Simulation summary

compound, space group, functional, result
Au1 Ca2 Ga7, P4mm, r²SCAN, Ca-3d N(E_F) per eV per Ca atom 0.16; Au-5d N(E_F) per eV per Au atom 0.057; Ga-4s N(E_F) per eV per Ga atom 0.040; Ga-4p N(E_F) per eV per Ga atom 0.18
Ni1 Ru5 Zr6, Immm, r²SCAN, Zr-4d N(E_F) per eV per Zr atom 0.31; Ni-3d N(E_F) per eV per Ni atom 0.56; Ru-4d N(E_F) per eV per Ru atom 0.21
B4 Cr1 Fe2, Immm, r²SCAN, Cr-3d N(E_F) per eV per Cr atom 0.65; Fe-3d N(E_F) per eV per Fe atom 0.55; B-2p N(E_F) per eV per B atom 0.057
Cu1 Mg1 Pt1 Zn1, I4̄m2, r²SCAN, Pt-5d N(E_F) per eV per Pt atom 0.22; Cu-3d N(E_F) per eV per Cu atom 0.12; Zn-3d N(E_F) per eV per Zn atom 0.006
Al1 Co4 Zr1, F4̄3m, r²SCAN, Zr-4d N(E_F) per eV per Zr atom 0.56; Co-3d N(E_F) per eV per Co atom 1.39; Al-3p N(E_F) per eV per Al atom 0.45
Ga3 Mg1, Pmm2, r²SCAN, Ga-4s N(E_F) per eV per Ga atom 0.12; Ga-4p N(E_F) per eV per Ga atom 0.34
Ni5 Sb3 Sr1, Cmcm, r²SCAN, Sr-4d N(E_F) per eV per Sr atom 0.32; Ni-3d N(E_F) per eV per Ni atom 0.59; Sb-5s N(E_F) per eV per Sb atom 0.034; Sb-5p N(E_F) per eV per Sb atom 0.32
MgFeIr4Ga2, P4/mmm, r²SCAN, Fe-3d N(E_F) per eV per Fe atom 0.14; Ir-5d N(E_F) per eV per Ir atom 0.21; Ga-4s N(E_F) per eV per Ga atom 0.013; Ga-4p N(E_F) per eV per Ga atom 0.073
Cr2 Mn1 V3, P4/mmm, r²SCAN, V-3d N(E_F) per eV per V atom 0.74; Cr-3d N(E_F) per eV per Cr atom 0.48; Mn-3d N(E_F) per eV per Mn atom 0.39
SrCa2Pd2Pt7, R-3m, r²SCAN, Sr-4d N(E_F) per eV per Sr atom 0.15; Ca-3d N(E_F) per eV per Ca atom 0.085; Pd-4d N(E_F) per eV per Pd atom 0.39; Pt-5d N(E_F) per eV per Pt atom 0.53
Nb4 Rh1 V3, P4/mmm, r²SCAN, Nb-4d N(E_F) per eV per Nb atom 0.59; V-3d N(E_F) per eV per V atom 1.12; Rh-4d N(E_F) per eV per Rh atom 0.30
Ba8PdPt2In, P2/m, r²SCAN, Ba-5d N(E_F) per eV per Ba atom 0.46; Pd-4d N(E_F) per eV per Pd atom 0.029; Pt-5d N(E_F) per eV per Pt atom 0.033; In-5s N(E_F) per eV per In atom 0.041; In-5p N(E_F) per eV per In atom 0.88
Br1 P5 Y6, C2/m, r²SCAN, Y-4d N(E_F) per eV per Y atom 0.45; P-3p N(E_F) per eV per P atom 0.065; Br-4p N(E_F) per eV per Br atom 0.047
Ba4 Bi4 Ge1, P4₂/nmc, r2SCAN+rVV10, Ba-5d N(E_F) per eV per Ba atom 0.075; Ge-4s N(E_F) per eV per Ge atom 0.048; Ge-4p N(E_F) per eV per Ge atom 0.016; Bi-6s N(E_F) per eV per Bi atom 0.002; Bi-6p N(E_F) per eV per Bi atom 0.19
Ge1 Hf1 Rh1 Ru1, I4̄m2, r²SCAN, Hf-5d N(E_F) per eV per Hf atom 0.20; Ru-4d N(E_F) per eV per Ru atom 0.30; Rh-4d N(E_F) per eV per Rh atom 0.24; Ge-4s N(E_F) per eV per Ge atom 0.019; Ge-4p N(E_F) per eV per Ge atom 0.15
Cu2 Ge1 In1 La1, P4/nmm, r²SCAN, Ge-4p N(E_F) per eV per Ge atom 0.36
Ge2 La4 Sb1, I4̄2d, r²SCAN, La-5d N(E_F) per eV per La atom 1.22; La-4f N(E_F) per eV per La atom 0.094; Ge-4s N(E_F) per eV per Ge atom 0.009; Ge-4p N(E_F) per eV per Ge atom 0.14; Sb-5s N(E_F) per eV per Sb atom 0.009; Sb-5p N(E_F) per eV per Sb atom 0.091
As2 Ge5 Te8, P3̄m1, r2SCAN+rVV10, Ge-4s N(E_F) per eV per Ge atom 0.00; Ge-4p N(E_F) per eV per Ge atom 0.003; As-4s N(E_F) per eV per As atom 0.00; As-4p N(E_F) per eV per As atom 0.010; Te-5s N(E_F) per eV per Te atom 0.00; Te-5p N(E_F) per eV per Te atom 0.002
Pd2PtAl, I4/mcm, r²SCAN, Pd-4d N(E_F) per eV per Pd atom 0.54; Pt-5d N(E_F) per eV per Pt atom 0.62; Al-3p N(E_F) per eV per Al atom 0.18
In2 La8 Rh1, C2/m, r²SCAN, La-5d N(E_F) per eV per La atom 0.99; La-4f N(E_F) per eV per La atom 0.12; Rh-4d N(E_F) per eV per Rh atom 0.35; In-5s N(E_F) per eV per In atom 0.020; In-5p N(E_F) per eV per In atom 0.23
Al20 U1 V2, Fd3̄m, r²SCAN, U-6d N(E_F) per eV per U atom 0.40; U-5f N(E_F) per eV per U atom 2.10; V-3d N(E_F) per eV per V atom 0.92; Al-3p N(E_F) per eV per Al atom 0.16
F10 Np1 Rb4, I4/m, r2SCAN+U, Np-6d N(E_F) per eV per Np atom 0.00; Np-5f N(E_F) per eV per Np atom 4.18; F-2p N(E_F) per eV per F atom 0.35
Ca3 Cu2 Ir2 Si4, Immm, r²SCAN, Ca-3d N(E_F) per eV per Ca atom 0.32; Ir-5d N(E_F) per eV per Ir atom 0.18; Cu-3d N(E_F) per eV per Cu atom 0.067; Si-3p N(E_F) per eV per Si atom 0.31
Au6 Ni1 Zn12, R3̄m, r²SCAN, Ni-3d N(E_F) per eV per Ni atom 0.66; Au-5d N(E_F) per eV per Au atom 0.058; Zn-3d N(E_F) per eV per Zn atom 0.005